Within LAK, scandium lutetium aluminum oxide (Sc2LuAlO6) (P-6m2) is found to have an atomic volume of 12.3 Å^3/atom.